First-principles data

YSc2In2N5 in Immm (+1% biaxial strain in the (100) plane) was studied in PBEsol (remark: doubtful), where its electron band mass equals 0.40 m_0.
spinel cadmium aluminum sulfide was studied in LDA (remark: doubtful: the result may have an error that comes from the set-up or the analysis), where its electron band mass equals 0.34 m_0.